{"formula": "step SiBrCH3* → CH3* + SiBr* on the (131) surface of C54-TiSi2 (a < b < c) with Si/Ti termination", "xc": "harmonic transition-state theory on optB88-vdW//rev-vdW-DF2", "remark": "the same calculation in rev-vdW-DF2 missed its lab check on barriers; the saddle has no imaginary mode on a rigid slab; the barrier may be too low, as DFT didn't follow the whole path", "log10 of the rate constant of the forward reaction in s⁻¹ at 200 °C": -0.4, "log10 of the rate constant of the forward reaction in s⁻¹ at 300 °C": 1.9, "log10 of the rate constant of the forward reaction in s⁻¹ at 400 °C": 3.5, "log10 kb (s⁻¹ per site, unit coverages) at 300 °C": 6.5}
{"formula": "bare monoclinic HfO2(-111)", "case": "reaction N2H4 → NHNH2* + H* (dissociative adsorption), 1.31 nm² cell", "xc": "r²SCAN+rVV10", "remark": "so low a frequency is only rough", "lower bound on the imaginary barrier frequency ω‡ [cm-1]": 180}
{"formula": "zinc-blende GaAs", "sg": "F-43m", "case": "Se on As's site next to interstitial H, net spin 0 μB at charge +2 and 1 μB at charge +1, in a metastable form at charge +1", "xc": "DD-r²SCAN", "remark": "one charge is never the lowest (negative U); the pair isn't bound at some charges", "ΔQ (+2/+1) [amu^½ Å]": 3.01, "peak atomic displacement for the +2/+1 charge-state pair [Å]": 0.21}
{"formula": "rutile titanium(IV) oxide", "case": "vanadium replacing Ti, charge -1, spin 1, about D2h symmetry, nucleus: Ti with 6 O at 1.93 to 2.00 Å, 3.57 Å from the atom with the most spin, mean of 4 alike", "xc": "PBEsol on HSE06 geometries", "remark": "not checked against measurements", "nuclear quadrupole coupling constant CQ of ⁴⁷Ti [MHz]": -17.1}
{"formula": "tetragonal rutile tin(IV) oxide", "case": "Ag replacing Sn, charge -1, spin 1, about D2h symmetry, nucleus: Ag with 6 O at 2.12 to 2.14 Å, part of the defect and with the most spin", "xc": "r²SCAN on HSE06 geometries", "integrated spin magnetization in the atom's Voronoi volume [electrons]": 0.843}
{"formula": "amorphous indium gallium zinc oxide with an atomic ratio of In:Ga:Zn = 3:1:1", "case": "O atom (bonded to 1 In, 1 Ga and 2 Zn; 3.67 Å from the defect) at an O vacancy with one H 4.0 Å away (charge -1; as H on metal; the missing O was bonded to 2 In and 2 Zn; the metals nearest to the vacant site are Ga at 1.6 Å, In at 1.6 Å, Zn at 2.1 Å, Ga at 3.2 Å and Zn at 3.4 Å)", "xc": "r2SCAN", "remark": "such values missed their lab check; a learned potential made the glass; it may ionize in a larger cell; metals trap two of the electrons, and in HSE06 such forms are almost never as stable as charge +1", "C_Q (e²qQ/h) of ¹⁷O [MHz]": -2.56, "EFG tensor asymmetry": 0.34}
{"formula": "layered hexagonal (held flat) Zn0.67Mg0.33O with Li on 4.17% of the cation sites and compensating vacancies on 2.08% of the O sites", "case": "stress-free, one quasi-random Zn30Mg16Li2O47 cell", "xc": "r2SCAN", "remark": "not checked against measurements", "cell parameter a [Å]": 3.455, "lattice parameter c [Å]": 4.324}
{"formula": "α-diarsenic tritelluride", "sg": "C2/m", "case": "Ag replacing As, 4i Wyckoff site, 6 Te neighbours, mean distance 2.87 Å", "xc": "r²SCAN+rVV10", "remark": "this charge state isn't settled", "dNN(Ag–Te) at q = 0 [Å]": 2.78, "off-centre displacement of the Ag atom at charge 0 [Å]": 0.11, "dNN(Ag–Te) at q = -1 [Å]": 2.71, "off-centre displacement of the Ag atom at charge -1 [Å]": 0.29, "dNN(Ag–Te) at q = -2 [Å]": 2.80, "off-centre displacement of the Ag atom at charge -2 [Å]": 0.12}
{"formula": "hydroxylated (0001) surface of α-Al2O3 at a bridging OH coverage of 15.3 nm⁻²", "case": "gain peak (mostly the O-H stretch of hydrogen-bonded OH bonded to two Al; the lower in wavenumber of 2 such) in the infrared difference spectrum (after less before, reacting groups only, field normal to the surface, 20 cm-1 line width) of the step O-H* + MoOCl4 → O-MoOCl3* + HCl, simulation cell of 1.4 nm²", "xc": "r²SCAN+rVV10", "remark": "such values missed their lab check in r2SCAN+rVV10; the product may have lower forms", "ν̃_harm [cm-1]": 3588}
{"formula": "bare (10-10) face of beta-Si3N4", "case": "surface Si atom (bonded to 3 N, and to S of the adsorbate; 0.3 Å above the adsorbate-free surface's top heavy atom) beside intact adsorbed EtSH, coverage 0.76 × 10¹⁴ cm⁻²", "xc": "r²SCAN ΔSCF on r²SCAN+rVV10 geometries", "remark": "its lab check passed, but had no case like this", "EB(Si 2p3/2) (adsorbate-free surface E_vac = 0, calibrated to one experimental line) [eV]": 108.02, "Si 2p3/2 core-level shift with respect to the substrate line [eV]": 0.63, "Si 2p3/2 initial-state shift vs. the substrate line [eV]": 0.64, "core-hole screening contribution to the Si 2p3/2 BE shift relative to the substrate signal [eV]": -0.01}
{"formula": "aqueous oxidation of the Si-Si bond of SiH(OSiH3)(SiH3)-SiH3 (a cluster model of silicon's native oxide) by H2SO5", "case": "3 more H2O in the explicit shell, preassociated etchant at 1 mol/L, alternative to the lowest route, oxidation in one elementary step", "xc": "ωB97M-V/SMD//B3LYP-D4", "remark": "this method missed its lab check", "ΔG‡(25 °C, largest rise from reactants or any earlier minimum) [kJ mol⁻¹]": 120.0}
{"formula": "amorphous oxide of In and Ga in the atomic ratio 1:1", "case": "O atom (bonded to 1 In and 2 Ga; 2.17 Å from the defect) at an O vacancy (charge +2; the missing O was bonded to 1 In and 3 Ga; nearest metals Ga at 2.2 Å, Ga at 2.3 Å, Ga at 2.3 Å, In at 2.7 Å and Ga at 3.0 Å)", "xc": "HSE06 on r²SCAN geometries", "remark": "such values missed their lab check; a learned potential made the glass", "C_Q (e²qQ/h) of ¹⁷O [MHz]": 5.51}